Calculated properties

| formula | symmetry | functional | net magnetization [μB per atom] |
|---|---|---|---|
| NaC2N3 | P21/c | r2SCAN | 0.00 |
| Zn4MoZr5 | P4/mmm | r2SCAN | 0.00 |